First-principles data

ThRu4P12 in Im-3 by r²SCAN → calculated band-gap energy 0.22 eV